DFT results

formula, symmetry, method, result
Cs₂Mn(SO₄)₂·6H₂O, P2₁/c, r²SCAN+U, μ_0M_s 0.16 T
ZnPd₂Mn, Pmmm, r²SCAN + SOC, MAE/V 0.44 MJ/m³; magnetic anisotropy energy (MAE) 0.16 meV per magnetic atom
MgBa₄Sb₃O₁₂, Im3̄m, r²SCAN, average Bader volume per Ba atom 21.7 Å3; average Bader volume per Mg atom 5.0 Å3; average Bader volume per Sb atom 9.7 Å3; average Bader volume per O atom 13.4 Å3
Cd₂BiNaF₈, I4/mmm, r²SCAN, average Bader volume per Na atom 8.0 Å3; average Bader volume per Bi atom 16.2 Å3; average Bader volume per Cd atom 13.9 Å3; average Bader volume per F atom 13.8 Å3
ZnHgBaF₆, P312, r²SCAN, average volume per atom 17.3 Å^3/atom
GeSe₂O₆, Pa3̄, r²SCAN, EFG tensor eigenvalue Vzz for Ge 0.40 ×10²¹ V/m²; (Vxx − Vyy)/Vzz at the Ge site 0.00; size of the Ge NMR quadrupolar coupling CQ 1.92 MHz; highest ν_NQR(Ge) 0.319 MHz; EFG tensor eigenvalue Vzz for Se -34.0 ×10²¹ V/m²; (Vxx − Vyy)/Vzz at the Se site 0.00
FeCoSb₄O₁₂, Cmmm, r²SCAN+U, incompressibility 198 GPa
BiSnRh₂Sr, P4/nmm, r²SCAN, Rh–Sn nearest-neighbor distance 2.66 Å; Rh–Bi nearest-neighbor distance 2.71 Å; Sr–Bi nearest-neighbor distance 3.47 Å
VCe₂RaO₅, Immm, r²SCAN+U, cerium 5d occupation number per atom 1.3; Ce 5d-band center vs. VBM (occupied states) -4.87 eV; cerium 4f occupation number per atom 1.2; Ce 4f-band center vs. VBM (occupied states) -0.64 eV; vanadium 3d occupation number per atom 3.4; V 3d-band center vs. VBM (occupied states) -1.55 eV
In₆PdLa, P4/mmm, r²SCAN, indium 5s occupation number per atom 1.0; occupied In 5s band centre relative to EF -6.18 eV; indium 5p occupation number per atom 2.1; occupied In 5p band centre relative to EF -3.37 eV
GdNiGa4, Cmcm, r²SCAN, second-order elastic constant C44 44.4 GPa; second-order elastic constant C55 70.8 GPa; second-order elastic constant C66 51.5 GPa
Fe₅VTa₆, Cmmm, r²SCAN, μ_0M_s 0.34 T; spin polarization ratio at the Fermi level 17 %